First-principles data

At the r2SCAN meta-GGA level, MgScAlSe4 (Imma) shows a relative mass loss Δm/m0 for the first Se removal step of 28.7 %.